DFT results

Pb_Mg in orthorhombic ordered Mg0.5Zn0.5O [Pmc21, No. 26] (atomically ordered alloy) was studied in DFT-r2SCAN, where its unpaired electrons (charge +2) equals 0.0, its unpaired electrons (charge +1) equals 1, its unpaired electrons (charge 0) equals 0.0 and its local moment on the Pb atom (charge +1, in its PAW sphere) equals 0.15 μB.
gaseous Rh(CH3N(CH3)NH)Cl2 was studied in ωB97M-V//ωB97X-D3(BJ), where its ground-state spin multiplicity equals 1.